{"formula": "rhombohedral silver iodate", "sg": "R3c", "xc": "HSE06", "calculated band gap [eV]": 3.9, "lab value": "AgIO3 (Pca21): band gap 3.4 eV (approximate value)"}
{"formula": "trigonal calcium silicon nitride", "sg": "P3121", "xc": "r²SCANh", "calculated band gap [eV]": 4.8, "lab value": "CaSiN2 (orthorhombic, Pbca): optical gap 4.16 eV (approximate value, diffuse reflection spectrum)"}
{"formula": "monoclinic Y3BiS6", "sg": "Pm", "xc": "HSE06", "calculated band gap [eV]": 2.6}
{"formula": "monoclinic BaHgO2", "sg": "C2/m", "xc": "r²SCANh", "calculated band gap [eV]": 3.8}
{"formula": "rhombohedral ThTi2H6", "sg": "R-3m", "xc": "r2SCAN", "calculated band gap [eV]": 0.0}
{"formula": "monoclinic SrSO4·2H2O", "sg": "C2/c", "xc": "G0W0 with spin-orbit coupling", "calculated band gap [eV]": 9.4}
{"formula": "Li5Ga2Al3O10", "sg": "R3m", "xc": "HSE06", "calculated band gap [eV]": 6.7}
{"formula": "YCuSe2", "sg": "P21/c", "xc": "HSE06", "calculated band gap [eV]": 1.8}
{"formula": "YIrSi", "sg": "Pnma", "xc": "HSE06", "calculated band gap [eV]": 0.0, "lab value": "band gap 0 eV (a metal, no gap)"}
{"formula": "tetragonal CdPdF4", "sg": "I4/mcm", "xc": "HSE06", "calculated band gap [eV]": 3.4}
{"formula": "orthorhombic ordered In0.5Al0.5F3", "sg": "Imma", "xc": "HSE06", "calculated band gap [eV]": 7.7}
{"formula": "antifluorite rubidium selenide", "sg": "Fm-3m", "xc": "HSE06", "calculated band gap [eV]": 2.7}
{"formula": "orthorhombic NaMgN", "sg": "Pbcm", "xc": "HSE06", "calculated band gap [eV]": 1.7}
{"formula": "tetragonal Ac2MgO4", "sg": "I4/mmm", "xc": "HSE06", "calculated band gap [eV]": 3.5}
{"formula": "double perovskite Cs2NaMoCl6", "sg": "Fm-3m", "xc": "PBE", "calculated band gap [eV]": 1.6}
{"formula": "orthorhombic CsYZnSe3", "sg": "Cmcm", "xc": "GW (G₀W₀@r²SCAN)", "calculated band gap [eV]": 3.8, "lab value": "band gap 2.29 eV (orthorhombic, single crystal, (001) face)"}